Ta2PdS6 [C2/m] (+2% biaxial strain in the (100) plane) was studied in rVV10, where its N(E) within ~0.2 eV of EF equals 0.086 states/eV per atom, its strain energy Es equals 5.480 meV per atom and its half-trace of the in-plane stress tensor (compression negative) equals 2.232 GPa.
Within PBEsol+SOC, Mn2Fe3Al4 [P-3m1] (at 4 GPa) is found to have a N(E) within ~0.2 eV of EF of 0.860 states/eV per atom, a maximum local spin moment of 1.631 μ_B and a maximum absolute local orbital moment of 0.042 μ_B.
Ta8Co [I4/mmm] (-3% biaxial strain in the (001) plane) was studied in DFT (PBEsol), where its N(E) within ~0.2 eV of EF equals 0.801 states/eV per atom, its strain energy Es equals 29.65 meV per atom and its half-trace of the in-plane stress tensor (compression negative) equals -9.792 GPa.
CoTi2S4 [C2/m] (at 2 GPa) was studied in TM, where its N(E) within ~0.2 eV of EF equals 0.555 states/eV per atom.
AuHg4 [I4/m] was studied in r2SCAN+SOC, where its N(E) within ~0.2 eV of EF equals 0.339 states/eV per atom.
Within rSCAN, CsHfBr3 [P63/mmc] is found to have a N(E) within ~0.2 eV of EF of 0.470 states/eV per atom.
Within TM, NbSb [P213] is found to have a N(E) within ~0.2 eV of EF of 0.780 states/eV per atom.
Co4Ni3Cu [P2/m] (on the lattice of Co4Ni3Ag) was studied in DFT (PBEsol), where its N(E) within ~0.2 eV of EF equals 1.136 states/eV per atom, its degree of spin polarisation around EF equals -71.98 % and its maximum local spin moment equals 1.745 μ_B.
SrNi3B [Imma] was studied in GAM, where its N(E) within ~0.2 eV of EF equals 0.445 states/eV per atom.
Within DFT (PBEsol), PdFe4 [C2/m] (on the lattice of PdNi4) is found to have a N(E) within ~0.2 eV of EF of 1.307 states/eV per atom, a degree of spin polarisation around EF of -20.00 % and a maximum local spin moment of 2.455 μ_B.
Within DFT (PBEsol), LaCoAlGa [Cmc2_1] (on the lattice of YCoAlGa) is found to have a N(E) within ~0.2 eV of EF of 0.529 states/eV per atom.
Within hybrid DFT (HSE06), Pt2Ni3Pb4 [P3m1] is found to have a N(E) within ~0.2 eV of EF of 0.368 states/eV per atom.
Nb3CrAl2B2 [P3m1] (on the lattice of Nb3CrAl2C2) was studied in hybrid DFT (HSE06), where its N(E) within ~0.2 eV of EF equals 0.371 states/eV per atom.
Cr3Ge [Fm-3m] was studied in DFT (PBEsol), where its N(E) within ~0.2 eV of EF equals 0.874 states/eV per atom, its Fermi-surface average of vF equals 2.235 10⁵ m/s, its degree of spin polarisation around EF equals -35.46 %, its maximum local spin moment equals 1.332 μ_B, its magnetocrystalline anisotropy energy (positive for an easy axis) equals 0.000 meV per atom and its uniaxial magnetocrystalline anisotropy constant Ku (positive for easy axis) equals 0.000 MJ/m³.
Within r2SCAN+rVV10, ScInTe2 [R-3m] is found to have a N(E) within ~0.2 eV of EF of 0.216 states/eV per atom and a Fermi-surface average of vF of 2.677 10⁵ m/s.
ordered W1.5Mo1.5Pt [P-4m2] was studied in LDA+SOC, where its N(E) within ~0.2 eV of EF equals 0.839 states/eV per atom.